DFT-PBEsol run on Ba3Sr3Zn2CdSn3 in Imm2 finished: enthalpy of formation = -0.50 eV per atom
PET-MAD-S 1.6 (machine-learned potential) run on Ba4Pt in Pm-3m, +1.5% biaxial strain in the (001) plane finished: average volume per atom = 51.7 Å3/atom
PET-MAD-S 1.6 (machine-learned potential) run on Ga3AlPBi3 in Pmm2 finished: enthalpy of formation = -0.09 eV per atom
BEEF-vdW run on Zr2CdC in P63/mmc finished: density of states N(E) averaged over approximately EF ± 0.2 eV = 0.720 states/eV per atom